Computed values

Within HSE06, strontium gallate (P6$_{3}$) is found to have a computed VBM–CBM gap of 4.80 eV. Experiment gives SrGa2O4 (phase not stated) an optical gap of 4.7 eV (optical absorption). Within HSE06, Hf$_{2}$(CN$_{2}$)N$_{2}$ (P$\bar{3}$m1) is found to have a computed VBM–CBM gap of 3.55 eV. lithium borocarbide (P6$_{3}$/mmc) was studied in evGW0, where its computed VBM–CBM gap equals 1.76 eV. Y$_{2}$CdN (Cmcm) was studied in r2SCAN, where its computed VBM–CBM gap equals 0.00 eV. Within HSE06, Mg2Cd3Se5 (Cmc21) is found to have a computed VBM–CBM gap of 2.31 eV. Within r2SCANh, CdBeSe$_{2}$ (Pna2$_{1}$) is found to have a computed VBM–CBM gap of 2.95 eV. InGa$_{2}$P$_{3}$ (Imm2) was studied in evGW0, where its computed VBM–CBM gap equals 2.29 eV. ScIn(BO3)2 (R-3) was studied in G0W0 with spin-orbit coupling, where its computed VBM–CBM gap equals 6.82 eV. Within HSE06, LuAuO$_{2}$ (P6$_{3}$/mmc) is found to have a computed VBM–CBM gap of 3.55 eV. Within HSE06, potassium metaphosphate (P2$_{1}$/c) (without spin polarization) is found to have a computed VBM–CBM gap of 6.87 eV. Zn$_{2}$GeSiP$_{4}$ (I$\bar{4}$) was studied in r2SCAN+rVV10, where its computed VBM–CBM gap equals 1.36 eV. ZnAlSbTe (R3m) was studied in HSE06, where its computed VBM–CBM gap equals 2.05 eV.